When Fe_i in alpha-quartz SiO2 (space group P3_221, trigonal) (charge +1, spin 3/2, about C2 symmetry, nucleus: Si with 4 O at 1.59 to 1.64 Å, 2.73 Å from the atom with the most spin) is calculated with r²SCAN on HSE06 geometries, the integrated spin magnetization in the atom's Voronoi volume is -0.001 electrons.

When a free-standing (0001) slab, 4.97 nm thick, of WC (space group P-6m2, hexagonal) (conduction along [11-20] at 300 K, 35 layers of atoms, each face ending in tungsten) is calculated with RPBE on rescaled r²SCAN geometries (remark: not checked against measurements; its bands differ slightly from the self-consistent ones), the conductance per unit width in the ballistic limit is 19.3 G₀/nm, the ballistic conductance per unit area is 0.300 ×10¹⁵ S/m², the ballistic conductance per unit area normalised by its bulk value is 1.09 and the conductivity normalised by its bulk value at the same constant τ is 1.08.

When the gas-phase electron-impact dissociative ionization SiFCl2I + e⁻ → I⁺ + SiFCl2 + 2e⁻ is calculated with ωB97M-V//ωB97X-D3(BJ) (remark: not checked against measurements), the thermochemical reaction threshold ΔE(0 K) is 13.51 eV.

We ran HSE06 on an interfacial Si dangling bond (C₃ back-bonds) at nitrided SiO2 on polar 4H-SiC (0.7 Å into the 4H-SiC from interface 1, the Si face, (0001), of 4H-SiC against nitrided SiO2) (remark: one site in one model) and found that its total spin magnetic moment (q = 0) is 1 Bohr magnetons, its closest-neighbor bond length of the Si atom, to C, charge state 0 is 1.895 Å, its IAO partial charge on Si (charge state 0) is 0.75 e and its max. Hirshfeld spin per atom (Si, q = 0) is 0.59 Bohr magnetons.

When the reaction B-N + HF → B-F + H-N of one molecule with one B-N bond in amorphous Si28B24N54C8H10 cell representing SiBCN with 8 at.% H (at one 1.45 Å bond picked for a low transition state and for a low product, with the attacked B bonded to 3 N, and the leaving N to 1 H and 2 B at angles of 104° and 118° to the bond) is calculated with PBE0-D3(BJ) on r²SCAN+rVV10 geometries (remark: the glass is a bond-switching model; this glass's gap and easiest reactions may be those of defects; the attacked bond doesn't fully break), the calculated supercell band gap at Γ in the product state is 4.14 eV.

When tetragonal (P4mm) KNbO3(001) sandwiched between short-circuited Ag(001) electrodes (abrupt interfaces, fcc Ag strained to match a single-domain film of 16 cation planes, NbO2-terminated below and KO-terminated above, P_up state formed spontaneously from P_down) is calculated with PBEsol on r²SCAN+rVV10 geometries (remark: the same calculation in HSE06 missed its lab check; sensitive to the k-mesh; carriers spilled into the film in r2SCAN+rVV10, so barriers and fields reflect a pinned band edge, not the interface), the E_C − E_F at the interface that the polarisation points away from is -0.60 eV, the electron injection barrier at the electrode to which the polarization points is 0.50 eV, the depth of the valence-band maximum below the electrode Fermi level (P away from the interface) is 2.16 eV and the Φ_p (P pointing toward the interface) is 1.06 eV.

When the (Ti_Si–V_C) defect complex in 4H-SiC (on a hexagonal C lattice site and a quasi-cubic Si lattice site, total spin moment 0 μB in the +2 charge state and 1 μB in the +1 charge state) is calculated with DD-r²SCAN (remark: such values missed their lab check), the photoluminescence linewidth at 0 K for recombination of a conduction-band electron with the defect in charge state +2 is 0.37 eV and the PL FWHM (0 K, hole capture, initial charge +1) is 0.37 eV.

When interstitial copper at an extrinsic stacking fault (ESF) on the (0001) plane of GaN (space group P6_3mc, hexagonal) (charge state +1) is calculated with HSE06 on r²SCAN geometries (remark: not checked against measurements), the energy of segregation from the guest's lower-energy side of the polar fault to its preferred site within or next to the fault (negative when bound) is -0.103 eV.